Computed values

Compound  Symmetry  Case  Functional  Theoretical smallest direct gap [eV]
ordered AlP0.8As0.2  I-4  on the lattice of Al5P4Sb  DFT-PBE  2.013
Sc2CaSnO6  R3  -  DFT-HSE06  5.093
TaVO5  P2/m  at 2.5 GPa  DFT-r2SCAN  1.285
GaAlNP  Pmc21  -1.5% biaxial strain in the (001) plane  HSE06@PBE  1.110